First-principles data

[PBEsol] polar Pca2₁ phase of HfO₂ with 6.25 cat.% Sc and compensating vacancies on 1.56% of O sites, (111) film at -2% biaxial strain, one quasi-random Hf30Sc2O63 cell (remark: not checked against measurements): computed band-gap energy (counting any defect levels) = 3.47 eV
[HSE06 on r²SCAN+rVV10 geometries] wurtzite-type Al₀.₆₇Sc₀.₃₃N with boron substituted on 16.7% of the cation sites, (0001) film at -1% biaxial strain, one quasi-random Al24Sc16B8N48 cell, uniform polarization reversal through the layered hexagonal structure: computed band-gap energy (at the transition state) = 2.33 eV
[HSE06 on r²SCAN+rVV10 geometries] B1 MgO with 1 substitutional Be on the Mg sublattice per 16-formula-unit supercell, (001) film at -2% biaxial strain, space group Cm (remark: not checked against measurements): computed band-gap energy = 6.79 eV
[LDA] antipolar Pbca phase of ZrO₂ with Sc and Nb substituted on 3.12% and 3.12% of the cation sites, respectively, stress-free, one quasi-random Zr30ScNbO64 cell (remark: not checked against measurements): computed band-gap energy (counting any defect levels) = 3.22 eV
[HSE06 on r²SCAN+rVV10 geometries] tetragonal (P42/nmc) ZrO2 with Ge on 6.25% of the cation sites, clamped to the polar phase's (001) plane at -1% biaxial strain, in its own lowest orientation, one quasi-random Zr30Ge2O64 cell (remark: not checked against measurements): computed band-gap energy (counting any defect levels) = 5.88 eV
[HSE06] Sn-doped t-HfO₂ (P42/nmc, 6.25% Sn on cation sites), stress-free, one quasi-random Hf30Sn2O64 cell (remark: not checked against measurements; the tetragonal cell is distorted, and is tetragonal only on average): computed band-gap energy (counting any defect levels) = 5.79 eV
[LDA] Ruddlesden-Popper Sr2TiO4, (001) film at 0% biaxial strain, space group I4/mmm (remark: not checked against measurements): computed band-gap energy = 1.99 eV
[r²SCAN+rVV10] zincblende Ga₀.₇₅Sc₀.₂₅N with 8.33% In cation substitution, stress-free, one quasi-random Ga32Sc12In4N48 cell (remark: the same calculation in HSE06 missed its lab check): computed band-gap energy (counting any defect levels) = 2.50 eV